Calculated properties

- AlHCl₂* → AlCl₂* + H* on Al/Ru-terminated RuAl(110): harmonic transition-state theory on rev-vdW-DF2 (remark: this method missed its lab check on barriers) log10(k$_1$/s⁻¹), forward step, T = 200 °C 12.6, log10(k$_1$/s⁻¹), forward step, T = 300 °C 12.7, log10(k$_1$/s⁻¹), forward step, T = 400 °C 12.9, log10 of the fraction of gas-phase collisions with the surface that lead to reaction at 300 °C 0.0
- reaction Al(acac)I2* → Al(acac)I* + I* on Al-terminated Ni2Al3(10-11), acac: acetylacetonate: harmonic transition-state theory on RPBE//rev-vdW-DF2 (remark: no saddle, as the path falls straight to the products) log10(k$_1$/s⁻¹), forward step, T = 200 °C 12.3, log10(k$_1$/s⁻¹), forward step, T = 300 °C 12.3, log10(k$_1$/s⁻¹), forward step, T = 400 °C 12.3, log10 of the reverse reaction rate per site in s⁻¹ at unit coverages and 300 °C 6.4, log10 of the fraction of gas-phase collisions with the surface that lead to reaction at 300 °C -0.2
- the reaction Ni(dmap)2* → Ni(dmap)* + dmap* on Ni/Si-terminated NiSi(111) precovered with 10.4 O per nm², 1.54 nm² cell, dmap: 1-dimethylamino-2-propoxide: harmonic transition-state theory on RPBE//rev-vdW-DF2 (remark: the surface itself rearranges; the layer rearranges into a lower form than its reference; an adsorbed state may be short-lived; the layer has a lower arrangement that the search missed; the barrier may be far too high, as the path may not begin at the reactant's lowest pose; counts from the reactant's rearranged layer; the top may be too high, as its layer is in a higher form than the reactant's; may include a further rebuilding of the surface; a lower path may have been missed) log10(k$_1$/s⁻¹), forward step, T = 200 °C -7.9, log10(k$_1$/s⁻¹), forward step, T = 300 °C -4.2, log10(k$_1$/s⁻¹), forward step, T = 400 °C -1.6
- the reaction SiHCl3* → SiCl3* + H* on Rh(100): harmonic transition-state theory on RPBE//rev-vdW-DF2 (remark: it probably has a faster way to split; the saddle is mainly another motion than the bond's breaking; the reactant is unbound in this method, so this means little) log10(k$_1$/s⁻¹), forward step, T = 200 °C 13.0, log10(k$_1$/s⁻¹), forward step, T = 300 °C 13.1, log10(k$_1$/s⁻¹), forward step, T = 400 °C 13.1
- reaction Co(acac)3* → Co(CH3C(O)CHC(CH2)O)(acac)2* + H* on Si-terminated CoSi2(111) precovered with 4.0 CH3 per nm², 1.49 nm² cell, acac: acetylacetonate: harmonic transition-state theory on optB88-vdW//rev-vdW-DF2 (remark: the same calculation in rev-vdW-DF2 missed its lab check on clean surfaces' barriers; may be too fast, as any rise to the separated fragments isn't counted) log10(k$_1$/s⁻¹), forward step, T = 200 °C -1.3, log10(k$_1$/s⁻¹), forward step, T = 300 °C 1.1, log10(k$_1$/s⁻¹), forward step, T = 400 °C 2.8, log10(reaction probability per collision from the gas) at 300 °C, site blocking by the layer ignored -9.2
- dissociation of HfI$_4$* into HfI$_3$* and I* on the Si-terminated HfSi(210) surface (lattice parameters b < c < a): harmonic transition-state theory on rev-vdW-DF2 (remark: this method missed its lab check on barriers) log10(k$_1$/s⁻¹), forward step, T = 200 °C 10.5, log10(k$_1$/s⁻¹), forward step, T = 300 °C 10.8, log10(k$_1$/s⁻¹), forward step, T = 400 °C 11.0, log10 of the reverse reaction rate per site in s⁻¹ at unit coverages and 300 °C 11.0, log10 of the fraction of gas-phase collisions with the surface that lead to reaction at 300 °C 0.0
- elementary step CCCC(CF)O* → CCCC(C)O* + F* on the Al/Cu-terminated θ-CuAl$_2$(101) surface: harmonic transition-state theory on optB88-vdW//rev-vdW-DF2 (remark: the same calculation in rev-vdW-DF2 missed its lab check on barriers; the surface itself rearranges; the barrier may be far too high, as the top wasn't joined to the reactant; no saddle, as the path falls straight to the products) log10(k$_1$/s⁻¹), forward step, T = 200 °C 5.2, log10(k$_1$/s⁻¹), forward step, T = 300 °C 6.6, log10(k$_1$/s⁻¹), forward step, T = 400 °C 7.6
- splitting of Ni(C$_2$H$_5$)Cl* into NiCl* and C$_2$H$_5$* on the NiAl(100) surface with aluminum as the outermost layer: harmonic transition-state theory on r2SCAN+rVV10//rev-vdW-DF2 (remark: the same calculation in rev-vdW-DF2 missed its lab check on barriers) log10(k$_1$/s⁻¹), forward step, T = 200 °C 7.3, log10(k$_1$/s⁻¹), forward step, T = 300 °C 8.4, log10(k$_1$/s⁻¹), forward step, T = 400 °C 9.1, log10 of the reverse reaction rate per site in s⁻¹ at unit coverages and 300 °C 7.2